[r2SCAN+rVV10] free-standing (111) slab of monoclinic (P21/c) Hf0.5Zr0.5O2 with 8 cation layers, hafnium planes alternating with zirconium planes, each surface having 4 oxygen atom(s) per 49 Å² cell replaced with 2 fluorine atoms apiece (remark: not checked against measurements): mean bond length of F bound to 3 cations (inside the film) = 2.28 Å, mean Bader charge of F bound to 3 cations (inside the film) = -0.79 e